S2SeSnTe3Ti2 (P1) by HSE06+D3(BJ) (remark: doubtful: it includes the strain energy of another functional's geometry) → E_mix (ref. Ti3S2SeTe3 and Sn3S2SeTe3, both R3) 58.75 meV atom⁻¹